At the PBEsol level, a single Nb adatom on monolayer MoTe2 (remark: the same calculation in r2SCAN+rVV10 missed its lab check on metal adatoms; a closer site of lower spin may have been missed; the adatom is metastable, as it's lower once it enters or rearranges the surface) shows an adsorption energy relative to the free atom (negative = bound) of -2.649 eV.
At the HSE06+D3(BJ)//r2SCAN+rVV10 level, an individual Na adatom on the (2×1) reconstruction of Si(100) with all dimer atoms singly H-terminated (remark: the same calculation in r2SCAN+rVV10 missed its lab check on metal adatoms; may depend on the cell and k-mesh) shows an adsorption energy relative to the free atom (negative = bound) of -1.146 eV.
At the rev-vdW-DF2 level, a single Ti adatom on bare CoSi2(111), ending in a Si-Co-Si trilayer (remark: the same calculation in r2SCAN+rVV10 missed its lab check on metal adatoms) shows an adsorption energy relative to the free atom (negative = bound) of -6.531 eV.
According to RPBE, the Ru monomer on Ta(110) with a quarter of the first-layer atoms replaced by Ge (remark: the same calculation in r2SCAN+rVV10 missed its lab check on metal adatoms; the clean slab's structure differs between functionals; the added element's arrangement is assumed) has an adsorption energy relative to the free atom (negative = bound) of -6.190 eV.
At the r2SCAN+rVV10 level, Bi/1T-PtSe2 monolayer (single adatom) (remark: this method missed its lab check on metal adatoms) shows an adsorption energy relative to the free atom (negative = bound) of -0.622 eV.
According to PBEsol, a single Y adatom on W(110) (remark: the same calculation in r2SCAN+rVV10 missed its lab check on metal adatoms) has an adsorption energy relative to the free atom (negative = bound) of -5.682 eV.
At the RPBE level, one Pt atom adsorbed on the Ir(111) slab with an applied equibiaxial tensile strain of 1.5% (remark: the same calculation in r2SCAN+rVV10 missed its lab check on metal adatoms) shows an adsorption energy relative to the free atom (negative = bound) of -4.263 eV.
At the rev-vdW-DF2 level, a single aluminum adatom on the (111) surface of TiN with a full monolayer of fluorine where the next nitrogen layer would be (remark: the same calculation in r2SCAN+rVV10 missed its lab check on metal adatoms; the adatom is metastable, as it's lower once it enters or rearranges the surface; an idealized termination) shows an adsorption energy relative to the free atom (negative = bound) of -1.300 eV.